First-principles data

r²SCAN predicts that Zn4O3S in I-42m (at 8 GPa) has a volume of 12.7 Å³ per atom.
r²SCAN gives Mo₂Co in I4/mcm, tetragonal a lowest optical phonon at the zone centre (negative if imaginary) of 92.36 cm⁻¹.
rigid-ion Morse (force field) gives NiSnO₃ in R3̄, rhombohedral (-2.25% uniaxial strain along [11-20], other dimensions held) (remark: without LO-TO splitting) a highest zone-center phonon frequency of 779 cm⁻¹.
r²SCAN predicts that W2Mo in Cmmm has a resistivity at 300 K of 6.1 μΩ cm.
Experiment gives ZnTe (F-43m) a band gap of 2.26 eV (298 K). r2SCAN+D3(BJ) gives ZnTe in R3̄m, rhombohedral a calculated smallest direct gap of 1.224 eV.
PBEsol predicts that Y₄Rh₄Pb₃Si in I4mm, tetragonal has a volume of 21.5 Å³ per atom.
HSE06 gives SrCaSb in I4/mmm, tetragonal (at 4 GPa) a calculated band gap of 0.39 eV.
rev-vdW-DF2 gives Sr₃Ca₃SiS₈ in R3̄m, rhombohedral a hole mass (harmonic mean over directions) of 0.570 m_e.
r²SCAN predicts that ordered YAs₀.₂₅Sb₀.₇₅ in Cmmm, orthorhombic has a volume of 28.6 Å³ per atom.
HSE06 predicts that Ba2Er2O5 in C2/m (+1.5% biaxial strain in the (010) plane) has a largest spin moment on one atom of 2.961 μB.
MS-PBEl predicts that Ca₄Zn in I4/mmm, tetragonal (remark: doubtful: it includes the strain energy of another functional's geometry) has a formation energy of -0.05 eV per atom.
PBEsol gives Ca₂MgN₂ in C2/m, monoclinic (+1% biaxial strain in the (001) plane, other dimensions held) a calculated smallest direct gap of 0.237 eV.